Cs2PdI2Br4 in Imm2, no. 44 | r2SCAN+rVV10 | crystallographic density D_x: 4.95 g/cm³ | E_hull (compound itself excluded from the hull): 16 meV/atom | cohesive energy per atom: 2.75 eV atom⁻¹
Zr3Ge in I-42m, no. 121 | r2SCAN+rVV10 | crystallographic density D_x: 6.88 g/cm³ | E_hull (compound itself excluded from the hull): 65 meV/atom | cohesive energy per atom: 6.06 eV atom⁻¹ | DOS at the Fermi level: 1.13 per eV per atom
Ca7Hg5O6Br12 in Pm, no. 6 | r2SCAN+rVV10 | crystallographic density D_x: 5.25 g/cm³ | E_hull (compound itself excluded from the hull): 22 meV/atom
PbCu2Sn3S8 in R-3m, no. 166 | r2SCAN | crystallographic density D_x: 4.56 g/cm³ | cohesive energy per atom: 3.64 eV atom⁻¹
Li2PrBr3 in R3m, no. 160 | r2SCAN | crystallographic density D_x: 4.71 g/cm³ | E_hull (compound itself excluded from the hull): 44 meV/atom | DOS at the Fermi level: 0.06 per eV per atom
ZrCuGe in P4/nmm, no. 129 | r2SCAN | crystallographic density D_x: 7.73 g/cm³ | cohesive energy per atom: 5.13 eV atom⁻¹ | DOS at the Fermi level: 0.362 per eV per atom
MnIrGa in I-4m2 | r2SCAN | crystallographic density D_x: 10.35 g/cm³ | E_hull (compound itself excluded from the hull): 116 meV/atom | cohesive energy per atom: 4.75 eV atom⁻¹ | DOS at the Fermi level: 0.28 per eV per atom
ordered MoTe0.5Se1.5 in P3m1, no. 156 | optB86b-vdW | crystallographic density D_x: 7.12 g/cm³ | E_hull (compound itself excluded from the hull): 19 meV/atom